First-principles data

monoclinic ZrO2 (space group P21/c), Nb on Zr's site next to Sr on Zr's site, charge -2, spin 1/2, about C1 symmetry, nucleus: Sr with 7 O at 2.29 to 2.48 Å, part of the defect, 3.34 Å from the atom with the most spin by r2SCAN on HSE06 geometries (remark: the isotropic part lacks core polarization) => isotropic ⁸⁷Sr hyperfine coupling a -0.01 MHz, axial ⁸⁷Sr hyperfine coupling b (A∥ = a + 2b) -0.11 MHz